## SrMgZnGa2 (I-4m2), at 4 GPa
optB88-vdW results
volume: 20.6 Å³/atom

## Ba2 Cr1 O6 Sb1 (Fm-3m), (111)-plane biaxial strain: +1.5%
HSE results
volume: 13.3 Å³/atom